First-principles data

* alpha-cristobalite SiO<sub>2</sub> (101) surface, single silanol coverage 4.9 /nm², reaction O-H* + MoCl5 → O-MoCl4* + HCl (first ligand exchange), 1.63 nm² surface cell: r²SCAN+rVV10 Mo-O bond length of the newly formed bond in the product 1.79 Å